compound & space group & theory & calculated band gap E_g [eV] & measured \\
\hline
KTl2NbO4 & Pmn21 & hybrid DFT (HSE06) & 2.95 & - \\
SrZnOTe & P6_3mc & hybrid DFT (HSE06) & 2.89 & - \\
rubidium sodium protactinium selenide Rb2NaPaSe4 & P2/m & r2SCAN+rVV10 & 1.46 & - \\
Cs2PaI4Br2 & C2/m & r2SCAN+rVV10 & 1.16 & - \\
sodium silver uranium sulfide Na2Ag2US4 & C2/m & DFT (r2SCAN) & 0.57 & - \\
potassium sodium tungsten chloride KNaWCl6 & P-31c & r2SCAN+U+rVV10 & 1.58 & - \\
rubidium sodium lead arsenide RbNaPb2As2 & P3m1 & hybrid DFT (HSE06) & 0.53 & - \\
triclinic tungsten trioxide & - & GW (G₀W₀@r2SCAN) & 3.21 & band gap 2.6 eV (δ (triclinic), before transition to ε phase near -40 C) \\